HSE06 on r²SCAN+rVV10 geometries gives wurtzite AlN with Gd on 25% of the cation sites (stress-free, one quasi-random Al36Gd12N48 cell) (remark: this method missed its lab check; 4f levels left out) a computed band gap (counting any defect levels) of 3.88 eV.
HSE06 on r²SCAN+rVV10 geometries predicts that polar orthorhombic (Pca21) ZrO2 with Y on 12.5% of the cation sites and compensating vacancies on 3.12% of the O sites, with the dopants filling adjacent cation planes in turn, normal to the polar phase's a axis (stress-free, Zr28Y4O62 cell, uniform polarization reversal with oxygen crossing the cation planes, through Pbcm) (remark: the polar phase is strongly distorted; includes an atom's hop to another site) has a computed band gap (at the transition state) of 4.93 eV.
DD-PBE0 on r²SCAN+rVV10 geometries gives silver tantalate (space group R-3c) a computed band gap of 3.23 eV.
HSE06 on r²SCAN+rVV10 geometries gives halite-type AlN with scandium replacing 29.2% of the host cations (zero external stress, random alloy modelled by one Al34Sc14N48 SQS) (remark: this method missed its lab check) a computed band gap (counting any defect levels) of 2.70 eV.
HSE06 on r²SCAN+rVV10 geometries predicts that TiO2 in the rutile structure with Al on 1 of the Ti sites and F on 1 of the O sites in 8 formula units ((110) layer lattice-matched by strain to RuO2, lowest in energy of the arrangements tried, Cm space group) (remark: not checked against measurements) has a computed band gap of 3.69 eV.
DD-PBE0 on r²SCAN+rVV10 geometries gives rock-salt-structured MgO with Mg-site Be substitution (1 in 16 f.u.) (Cm phase under (001) epitaxial strain to match TiN) (remark: not checked against measurements) a computed band gap of 7.73 eV.
HSE06 on r²SCAN+rVV10 geometries gives polar orthorhombic (Pca21) Hf0.5Zr0.5O2 with Gd on 6.25% of the cation sites and compensating vacancies on 1.56% of the O sites (biaxially strained (-2%) (111) film, single Hf15Zr15Gd2O63 SQS, coherent polarization reversal through the tetragonal structure) (remark: 4f levels left out) a computed band gap (at the transition state) of 5.17 eV.
HSE06 hybrid DFT predicts that Ge,Ti-codoped polar orthorhombic Hf0.5Zr0.5O2 (Pca2₁) with 3.12% Ge and 3.12% Ti on the cation sites (zero external stress, random alloy modelled by one Hf15Zr15GeTiO64 SQS) (remark: not checked against measurements) has a computed band gap (counting any defect levels) of 4.80 eV.
r²SCAN+rVV10 gives Gd-doped layered hexagonal Ga0.75Sc0.25N (2.08% of cation sites, layers held flat) (zero external stress, random alloy modelled by one Ga35Sc12GdN48 SQS) (remark: the same calculation in HSE06 missed its lab check; 4f levels left out) a computed band gap (counting any defect levels) of 1.93 eV.
HSE06 on r²SCAN+rVV10 geometries gives polar orthorhombic (Pca21) ZrO2 with Sc on 6.25% of the cation sites and compensating vacancies on 1.56% of the O sites (film orientation (111), biaxial strain +1%, one Zr30Sc2O63 SQS, switching path: uniform, polar ↔ spacer layer swap) a computed band gap (at the transition state) of 5.35 eV.
HSE06 on r²SCAN+rVV10 geometries predicts that polar orthorhombic (Pca21) Hf0.5Zr0.5O2 with Al on 6.25% of the cation sites and compensating vacancies on 1.56% of the O sites ((111)-oriented film at 0% biaxial strain, single Hf15Zr15Al2O63 special quasirandom structure, lowest unconstrained polarization-switching path found for 32 formula units) (remark: the saddle is unconfirmed) has a computed band gap (at the transition state) of 5.29 eV.
HSE06 hybrid DFT predicts that wurtzite AlN with Zn on 4.17% of the cation sites and V on 2.08% of the cation sites (stress-free, one quasi-random Al45Zn2VN48 cell) (remark: this method missed its lab check) has a computed band gap (counting any defect levels) of 2.80 eV.
HSE06 hybrid DFT gives indium and tantalum co-doped ZrO2, monoclinic P21/c polymorph, 12.5% and 12.5% of cation sites respectively (zero external stress, random alloy modelled by one Zr24In4Ta4O64 SQS) (remark: not checked against measurements) a computed band gap (counting any defect levels) of 4.95 eV.
HSE06 on r²SCAN+rVV10 geometries predicts that the 4H polytype of LaInO3 (SG P31c, σ_ij = 0) (remark: not checked against measurements; the 4H hexagonal cell is probably only metastable; the 4H hexagonal cell's phonons weren't tested) has a computed band gap of 4.47 eV.
r2SCAN meta-GGA predicts that vacancy-compensated Y-doped Hf0.25Zr0.75O2 (monoclinic, P21/c) with 12.5% Y on cation sites and 3.12% vacancies on O sites (zero external stress, random alloy modelled by one Zr21Hf7Y4O62 SQS) (remark: not checked against measurements) has a computed band gap (counting any defect levels) of 4.07 eV.
DFT-LDA gives monoclinic (P21/c) Hf0.5Zr0.5O2 with Ge on 6.25% of the cation sites (clamped to the polar phase's (111) plane at +2% biaxial strain, in its own lowest orientation, one quasi-random Hf15Zr15Ge2O64 cell) (remark: not checked against measurements) a computed band gap (counting any defect levels) of 3.53 eV.